Simulation summary

1. monoclinic HfO2 [P21/c], Ta on Hf's site, charge 0, spin 1/2, about C1 symmetry, nucleus: O with 1 Ta at 2.15 Å and 3 Hf at 2.15 to 2.24 Å, 2.15 Å from the atom with the most spin: HSE06 hybrid DFT (remark: the sign means little, as η is near 1) eQV_zz/h at the ¹⁷O nucleus 1.15 MHz, EFG asymmetry (Vxx − Vyy)/Vzz 0.93
2. alpha-quartz silica, complex formed by a Ge atom occupying a Si lattice site and the O self-interstitial, charge +2, spin 1, about C1 symmetry, nucleus: O with 2 Si at 1.62 Å, 2.93 Å from the atom with the most spin: r2SCAN on HSE06 geometries eQV_zz/h at the ¹⁷O nucleus -5.04 MHz, site spin magnetisation (Voronoi-cell integration) 0.010 electrons
3. HfZrO4 [Pc], Cu on Hf's site, polar orthorhombic phase, Hf and Zr in alternate (001) planes, charge +2, spin 3/2, about C1 symmetry, nucleus: O with 1 Zr at 2.22 Å, 1 Hf at 2.25 Å and 1 O at 2.50 Å, with the most spin: r2SCAN on HSE06 geometries (remark: a lower, rearranged state exists) eQV_zz/h at the ¹⁷O nucleus -14.4 MHz, site spin magnetisation (Voronoi-cell integration) 0.883 electrons
4. α-alumina, Fe in an interstitial position, charge +1, spin 3/2, about Ci symmetry, nucleus: O with 4 Al at 1.88 to 2.04 Å and 1 Fe at 2.06 Å, 2.06 Å from the atom with the most spin, mean of 4 alike: r2SCAN on HSE06 geometries eQV_zz/h at the ¹⁷O nucleus 1.52 MHz, site spin magnetisation (Voronoi-cell integration) 0.047 electrons